DFT results

amorphous InGaZnO4 cooled from the melt at 3 K/ps, In atom (neighbours O at 2.05, 2.14, 2.29 and 2.41 Å; nearest metal Ga at 3.03 Å; 2.38 Å from the defect) with the most spin in its sphere at an O vacancy holding one H (charge 0; as H on metal; the missing O was bonded to 2 In, 1 Ga and 1 Zn; nearest metals In at 1.6 Å, Ga at 2.3 Å, Zn at 2.3 Å, In at 2.4 Å and Ga at 3.4 Å) by LAK on r2SCAN geometries (remark: not checked against measurements; a learned potential made the glass; it may ionize in a larger cell; the isotropic part lacks core polarization; this form is never the stable one in HSE06) → Fermi contact term for ¹¹⁵In 7766 MHz, ¹¹⁵In hyperfine coupling tensor principal component (smallest in magnitude) 7651 MHz, principal value of A(¹¹⁵In) with the second-largest magnitude 7654 MHz, ¹¹⁵In hyperfine interaction along the principal axis of strongest coupling 7993 MHz